{"compound": "α-quartz GeO₂", "system": "defect pair of the H interstitial and a substitutional N impurity at the O site, charge +1, spin 1/2, about C1 symmetry, nucleus: N with 1 H at 1.04 Å and 2 Ge at 1.91 to 1.92 Å, part of the defect and with the most spin", "method": "r2SCAN on HSE06 geometries", "¹⁴N quadrupole coupling constant e²qQ/h [MHz]": 3.27, "Voronoi spin population of the atom [electrons]": 0.838}
{"compound": "AlN", "system": "defect pair of a substitutional Y impurity at the Al site and a substitutional Y impurity at the Al site, charge -1, spin 1/2, about Cs symmetry, nucleus: N with 4 Al at 1.87 to 1.94 Å, 3.64 Å from the atom with the most spin", "method": "PBEsol on HSE06 geometries", "remark": "the sign means little, as η is near 1", "¹⁴N quadrupole coupling constant e²qQ/h [MHz]": 0.18}
{"compound": "wurtzite GaN", "space_group": "P63mc", "system": "Li on Ga's site next to Zn on Ga's site, charge -1, spin 1, about Cs symmetry, nucleus: N with 3 Ga at 1.91 to 1.92 Å and 1 Zn at 2.03 Å, 5.32 Å from the atom with the most spin", "method": "r2SCAN on HSE06 geometries", "¹⁴N quadrupole coupling constant e²qQ/h [MHz]": -0.33, "Voronoi spin population of the atom [electrons]": 0.095}
{"compound": "beta-Si₃N₄", "system": "defect pair of a substitutional Mg impurity at the Si site and a substitutional C impurity at the N site, charge 0, spin 1/2, on the N site with 3 Si at a mean 1.73 Å, about C1 symmetry, nucleus: N with 3 Si at 1.71 to 1.72 Å, 2.56 Å from the atom with the most spin", "method": "r2SCAN on HSE06 geometries", "¹⁴N quadrupole coupling constant e²qQ/h [MHz]": -1.80, "Voronoi spin population of the atom [electrons]": 0.046}
{"compound": "sinoite (Si₂N₂O)", "system": "defect pair of a N-on-O antisite defect and a substitutional B impurity at the Si site, charge 0, spin 1, about C1 symmetry, nucleus: N with 1 B at 1.56 Å and 2 Si at 1.73 Å, 2.45 Å from the atom with the most spin", "method": "r2SCAN on HSE06 geometries", "¹⁴N quadrupole coupling constant e²qQ/h [MHz]": -1.75, "Voronoi spin population of the atom [electrons]": 0.139}
{"compound": "theta-Al₂O₃", "system": "defect pair of a substitutional N impurity at the O site and a substitutional N impurity at the O site, charge +1, spin 1/2, on the O site with 3 Al at a mean 1.79 Å and the O site with 3 Al at a mean 1.79 Å, about C2h symmetry, nucleus: N with 1 N at 1.39 Å and 3 Al at 1.99 to 2.04 Å, part of the defect and with the most spin, mean of 2 alike", "method": "r2SCAN on HSE06 geometries", "remark": "this charge is never the stable one", "¹⁴N quadrupole coupling constant e²qQ/h [MHz]": -4.64, "Voronoi spin population of the atom [electrons]": 0.386}
{"compound": "hexagonal BN", "system": "defect pair of a B vacancy defect and a substitutional C impurity at the B site, at the measured lattice, charge -1, spin 1/2, about Cs symmetry, nucleus: N with 2 B at 1.39 Å, with the most spin", "method": "r2SCAN on HSE06 geometries", "¹⁴N quadrupole coupling constant e²qQ/h [MHz]": -0.79, "Voronoi spin population of the atom [electrons]": 0.455}
{"compound": "HfSiO₄", "space_group": "I4₁/amd, tetragonal", "system": "defect pair of a Si-on-Hf antisite defect and a substitutional N impurity at the O site, charge -2, spin 1/2, about C1 symmetry, nucleus: N with 2 Si at 1.65 to 1.68 Å and 1 Hf at 2.15 Å, part of the defect, 1.68 Å from the atom with the most spin", "method": "PBEsol on HSE06 geometries", "remark": "the sign means little, as η is near 1", "¹⁴N quadrupole coupling constant e²qQ/h [MHz]": -0.90}